Compound & Symmetry & System & Functional & Remark & Result \\
\hline
NH2/NH-terminated β-Si3N4(0001) (6.0 NH2 nm⁻², 6.0 NH nm⁻²) & - & band of the N-H stretch of NH bonded to two Si (one mode per cell) at the reacting site after the step N-HfCl3* + NH3 → N-HfCl2(NH2)* + HCl (earlier: HfCl4 binds at N-H and loses Cl as HCl), A_cell = 1.5 nm² & rev-vdW-DF2 & such values missed their lab check in r2SCAN+rVV10; the product may have lower forms & ω_harm 3356 1/cm \\
quartz (SiO2) & P3_221 & complex of a F-on-O substitution and a C-on-Si substitution (F(O)–C(Si)), charge 0, C1 symmetry, local vibrational mode: the 4th highest of 4, in a phonon gap & r²SCAN & its lab check passed, but had no case like this; may lie within the host's longitudinal optical band & harmonic vibrational wavenumber 886 1/cm \\
clean Si(111)-2×2 with adatoms & - & band of the bend of SiH bonded to four Si (2 modes per cell) at the reacting site after the step PH3(g) → PH2* + H* (at an adatom and the nearest rest atom (bare Si and bare Si)), A_cell = 1.5 nm² & r²SCAN+rVV10 & the product may have lower forms & intensity-weighted average harmonic wavenumber 574 1/cm; harmonic frequency ω of the deuterated analog (D for H) 421 1/cm \\
monoclinic HfO2 & - & complex of the H interstitial and a F-on-O substitution (H(i)–F(O)), charge -2, at a 4-fold site of O, C1 symmetry, local vibrational mode: the 2nd highest of 3 & r²SCAN & - & harmonic vibrational wavenumber 1408 1/cm; harmonic frequency with the defect's H replaced by D 1011 1/cm \\